Calculated properties

O-deficient site (V_O) with added S close to the a-Al<sub>2</sub>O<sub>3</sub>/a-SiO<sub>2</sub> interface, 0.6 Å from interface 1 on the amorphous Al<sub>2</sub>O<sub>3</sub> side / HSE06 (remark: one site in one model; its depth differs with its charge; this method missed its lab check) / Fermi-contact term A<sub>iso</sub> for S-33, atom of highest spin density, q = +3: 17.8 MHz